Compound & Symmetry & System & Theory & Result & measured \\
\hline
TaMo3 & P4/mmm & - & DFT (PBEsol) & energy of formation -0.13 eV per atom & - \\
2H-SiC & P6$_{3}$mc & biaxial ε$_{∥}$ = +3%, (0001) plane & GLLB-SC & calculated band gap 3.89 eV & unstrained SiC (2H, P63mc): band gap 3.2 eV \\